Computed values

YScGa2N4 (No. 123), at the lattice parameters of YScIn2N4 by rVV10 => D(E) averaged from about 0.2 eV below to about 0.2 eV above EF 0.169 states/eV per atom
zirconium monogermanide (ZrGe) (No. 63), (001) in-plane biaxial strain of -3% by r²SCAN => D(E) averaged from about 0.2 eV below to about 0.2 eV above EF 0.327 states/eV per atom, average Fermi velocity 4.348 10⁵ m/s, strain energy per atom 26.12 meV/atom, average in-plane stress (σxx + σyy)/2 (tensile > 0) -7.563 GPa
CaAg4P2 (R-3m) by r2SCAN+SOC => D(E) averaged from about 0.2 eV below to about 0.2 eV above EF 0.079 states/eV per atom
YSc5Al4 (No. 123) by r²SCAN (remark: doubtful: the average over energy may be far from the value at the Fermi level itself, and can even change the other way) => D(E) averaged from about 0.2 eV below to about 0.2 eV above EF 0.672 states/eV per atom
Zr2AlC (P63/mmc), on the lattice of Ti2AlC by r²SCAN => D(E) averaged from about 0.2 eV below to about 0.2 eV above EF 0.605 states/eV per atom
TaPd2 (No. 63), (001) in-plane biaxial strain of +1.6% by WC => D(E) averaged from about 0.2 eV below to about 0.2 eV above EF 0.797 states/eV per atom
InAuO2 (No. 194) by LDA (VWN) => D(E) averaged from about 0.2 eV below to about 0.2 eV above EF 0.167 states/eV per atom
Nb2In (No. 139) by LDA => D(E) averaged from about 0.2 eV below to about 0.2 eV above EF 0.897 states/eV per atom, average Fermi velocity 3.342 10⁵ m/s